Simulation summary

We ran HSE06 on r²SCAN geometries on a Zn atom (bonded to 4 O; 2.82 Å from the defect) at an O vacancy holding one H (charge +1; as H on metal; the missing O was bonded to 1 Ga and 2 Zn; nearest metals Ga at 1.8 Å, Zn at 2.1 Å, Zn at 2.8 Å, In at 3.1 Å and Ga at 3.7 Å) in low-density a-InGaZnO₄ (ρ = 4.75 g/cm³) (remark: such values missed their lab check; a learned potential made the glass) and found that its quadrupole coupling C_Q of ⁶⁷Zn is 26.1 MHz.
When the band of the symmetric N-H stretch of weakly hydrogen-bonded NH2 bonded to Si (one mode per cell) at the reacting site before the step N-H* + SiH2I2 → N-SiH2I* + HI on β-Si₃N₄(0001) covered with NH₂ (6.0 nm⁻²) and NH (6.0 nm⁻²) (in-plane cell area of 1.5 nm²) is calculated with PBEsol, the mean length of the stretching bonds is 1.023 Å.
When the reaction SnCl(NH₂)₃(g) + e⁻ → Sn(NH₂)₃⁻(g) + Cl(g) is calculated with B2GP-PLYP-D3(BJ)//ωB97X-D3(BJ) (remark: not checked against measurements), the thermochemical threshold energy at 0 K is 1.87 eV.
When the reaction O-[C3H9Si]* + MoF6 → O-MoF5* + [C3H9Si]F at a full inhibitor layer of (dimethylamino)trimethylsilane (bound by SiMe3(NMe2) + H* → SiC3H9* + C2H7N; 2.8 per nm²), less one molecule per cell, on amorphous SiO2 with 4.1 OH per nm² (1.45 nm² cell) is calculated with r²SCAN+rVV10 (remark: not checked against measurements; one patch of a glass that a learned potential made; the slab has a lower form), the reaction energy (from the separated reactants to the adsorbed products) is -0.54 eV.